Calculated properties

CdZn5O6 (Cm), +2.4% biaxial strain in the (100) plane, other dimensions held
functional: LDA
remark: doubtful
elastic strain energy: 13.11 meV atom⁻¹

GeSi₅C₆ (P31m, No. 157), constrained to the SnSi₅C₆ lattice
functional: GFN1-xTB (tight binding)
frequency of the lowest Γ-point optical mode (negative values denote imaginary frequencies): 199.4 cm^-1